DFT results

trigonal TiMoHfO₆ [P3m1]; DFT-PBEsol (remark: doubtful: the gap is so narrow that the bands may be inverted); effective mass of electrons 1.11 m_0
cubic Cd₃Na₂Te₄ [P4̄3m]; optB88-vdW; effective mass of electrons 0.09 m_0